Calculated properties

[r2SCAN] Sc2ON in R-3m: second-order elastic constant C11 = 398 GPa, second-order elastic constant C12 = 100 GPa, second-order elastic constant C13 = 107 GPa, second-order elastic constant C33 = 368 GPa, second-order elastic constant C44 = 145 GPa, second-order elastic constant C14 = 7.2 GPa
[r2SCAN] Mg2PdPt5 in Pbam: second-order elastic constant C44 = 99.7 GPa, second-order elastic constant C55 = 98.7 GPa, second-order elastic constant C66 = 48.7 GPa